Computed values

1. monoclinic Sn2PdMg2 (C2/m): DFT (r2SCAN) average partial charge on magnesium by Bader partitioning 1.53 e, average partial charge on palladium by Bader partitioning -1.81 e, average partial charge on tin by Bader partitioning -0.63 e
2. monoclinic MgY4S7 (Cm): hybrid DFT (HSE06) computed E_gap 1.83 eV